Computed values

InP (F-43m) with F on 3.12% of the P sites (6.1×10²⁰ cm⁻³), periodic array of neutral dopants, at the undoped r2SCAN+rVV10 lattice, site symmetry mm2, no spin-orbit coupling | TASK on r2SCAN geometries (remark: not checked against measurements; another form is close in energy, and other methods may prefer it; other states lie between the host-like edges) | computed ΔE_g on doping (host-like band edges) 0.166 eV
2H-stacked MoSe₂ (P63/mmc) in which sulfur substitutes for 1% of the selenium atoms (impurity density 3.2×10²⁰ cm⁻³), layered bulk, neutral dopants in a periodic supercell, undoped r2SCAN+rVV10 lattice parameters, without SOC | LAK on r2SCAN+rVV10 geometries (remark: the same calculation in HSE06 missed its lab check) | computed ΔE_g on doping (host-like band edges) 0.000 eV
α-Ga2O3 (R-3c) with Al on 6.25% of the Ga sites (2.6×10²¹ cm⁻³), periodic array of neutral dopants, at the undoped r2SCAN lattice, no spin-orbit coupling | r²SCAN (remark: the same calculation in HSE06 missed its lab check) | computed ΔE_g on doping (host-like band edges) 0.066 eV
GaP (F-43m) at 6.25% C occupancy of the Ga site (1.5×10²¹ C atoms per cm³), periodic charge-neutral doping, pristine r2SCAN lattice constants, SOC not included | TASK on r2SCAN geometries (remark: not checked against measurements) | computed ΔE_g on doping (host-like band edges) -0.045 eV